First-principles data

Q: What does HSE06 give for BaN3Cl in P2_1/m?
A: The mean bond length at the Cl site for 16-fold coordination is 3.461 angstrom.